Simulation summary

BaHoAgSe2S in Cmcm
functional: HSE
remark: 4f levels left out
calculated direct band gap: 2.57 eV

Ti2Pt9Au in P4/mmm
functional: r²SCAN
main component Vzz of the EFG tensor at Ti: -0.17 ×10²¹ V/m²
ηQ(Ti): 0.00
Ti NQCC (absolute value): 1.03 MHz
highest zero-field quadrupole resonance frequency of the Ti nuclei: 0.221 MHz